First-principles data

Crystal; Symmetry; Theory; Remark; Energy of mixing ΔE_mix (reference states: MoCrB8 and MoWB8, both in space group C2/m) [meV per atom]
triclinic B16CrMo2W; #2; r²SCAN; doubtful: it includes the strain energy of another functional's geometry; 6.078